| Crystal | Space group | System | Method | Valence band maximum below the vacuum level [eV] |
|---|---|---|---|---|
| euclase (AlBeHO5Si) | - | (010)-oriented surface, BeOH termination above O, from the bulk band edges | r²SCAN | 7.35 |
| F6KNb(001) slab | P42/mcm, no. 132 | a half layer of K termination above 2 F, from the bulk band edges | r²SCAN | 8.89 |
| SSb2Se2(0001) slab | R-3m, no. 166 | Se termination above Sb, from the bulk band edges | r2SCAN+rVV10 | 5.07 |
| B2 SSr(111) slab | - | a half layer of Sr termination above S, from the bulk band edges | HSE06 | 4.07 |
| In5As3S3 | Pmm2 | (010) surface, ending in InAs over InAs and InS, from the bulk band edges | HSE06 | 5.09 |
| Al4Mg2O18Si5(111) slab | Cccm, no. 66 | a half layer of O termination above O and Mg, from the bulk band edges | HSE06 | 8.83 |
| AsCaCu(10-11) slab | P63/mmc, no. 194 | a half layer of Ca termination above Cu, from the bulk band edges | r²SCAN | 2.31 |
| Bi6O12W(11-20) slab | R-3, no. 148 | Bi termination above O and BiO, from the bulk band edges | r²SCAN | 4.78 |
| AgGaSTe(221) slab | Cc, no. 9 | AgS termination above AgGa2Te2S, from the bulk band edges | r2SCAN+rVV10 | 5.43 |
| CaO3Ti(010) slab | Cmcm, no. 63 | Ca2O2 termination above O, from the bulk band edges | HSE06 | 4.91 |
| O8Sr6Zr(100) slab | Fm-3m, no. 225 | O termination above Sr4O2, from the bulk band edges | r²SCAN | 4.23 |
| Li2CuO2 | Immm | (101) surface, ending in half a plane of Cu over Li, from the bulk band edges | r²SCAN | 4.78 |
| Ba2BiIrO6(110) slab | P-1, no. 2 | O termination above 2 Ba, from the bulk band edges | r²SCAN | 2.27 |
| AsMgPSi(001) slab | Cc, no. 9 | a half layer of AsP termination above MgSi, from the bulk band edges | HSE06 | 5.96 |
| LaN5Si3(001) slab | P212121, no. 19 | N termination above LaSiN, from the bulk band edges | r²SCAN | 5.22 |
| BiGaIn2S6(20-1) slab | P21/m, no. 11 | S termination above BiS, from the bulk band edges | r2SCAN+rVV10 | 6.30 |